DFT results

Within DFT-HSE06, WO3 [Pbcn] (+0.5% uniaxial strain along [100]) is found to have a calculated energy band gap of 2.79 eV. As measured, unstrained WO3 (phase not stated) has a band gap of 2.7 eV (indirect, approximate).